Computed values

α-cristobalite SiO2(101) surface with a single-silanol density of 4.9 nm⁻², reaction O-Si(nPr)(OMe)2* + H → O-Si(OMe)2* + C3H8 (ligand's removal by a hydrogen atom; following O-H* + Si(nPr)(OMe)3 → O-Si(nPr)(OMe)2* + MeOH; the grafted Si is bonded to one O of the surface), 1.63 nm² cell; rev-vdW-DF2//r²SCAN+rVV10 (remark: not checked against measurements); activation barrier (from the adsorbed state) 1.03 eV; transition-state energy (relative to the separated reactants) 1.00 eV; reverse barrier (from the adsorbed products) 1.81 eV; overall barrier (largest rise from any state to a later one, desorption included) 1.03 eV
Si(100)-(2×1):H with one H per dimer atom, reaction Si-H* + SiHCl3 → Si-Cl* + SiH2Cl2, 1.18 nm² cell; r²SCAN+rVV10 (remark: this method missed its lab check on barriers); activation barrier (from the adsorbed state) 1.57 eV; transition-state energy (relative to the separated reactants) 1.27 eV